Task: estimate the PBE+D3(BJ) result for a two-dimensional structure of PbO-type ferrous telluride (4 monolayers).
Answer: cleavage energy E<sub>cl</sub> 0.63 J m⁻²

Task: estimate the PBE+D3(BJ) result for a two-dimensional structure of MoReS<sub>2</sub>Se<sub>2</sub> (space group P2<sub>1</sub>/m) (2 monolayers).
Answer: cleavage energy E<sub>cl</sub> 0.57 J m⁻²

Q: What does PBE+D3(BJ) give for a sheet of MoPI (space group P63mc) (2 layers)?
A: The cleavage energy E<sub>cl</sub> is 1.33 J m⁻².

Q: What does PBE+D3(BJ) give for a sheet of TaSe2 (space group P63/mmc) (1 layer)?
A: The cleavage energy E<sub>cl</sub> is 0.55 J m⁻².